Calculated properties

Crystal  Symmetry  System  Method  Result
BiCuS2  No. 160  -  DFT-PBE  mean density of states in a window of roughly ±0.2 eV centred on E_F 0.433 states/eV per atom
AlCu  Pmmn  +2.4% biaxial strain in the (010) plane  DFT (r2SCAN)  mean density of states in a window of roughly ±0.2 eV centred on E_F 0.249 states/eV per atom; average electron speed at the Fermi level 8.520 10⁵ m/s; average in-plane normal stress (+ tensile, − compressive) 3.332 GPa
AlAs2In2N  No. 156  at 4.5 GPa  DFT-PBE  mean density of states in a window of roughly ±0.2 eV centred on E_F 0.160 states/eV per atom
Cu2Sc  No. 139  -  DFT-PBE  mean density of states in a window of roughly ±0.2 eV centred on E_F 0.398 states/eV per atom; average electron speed at the Fermi level 5.054 10⁵ m/s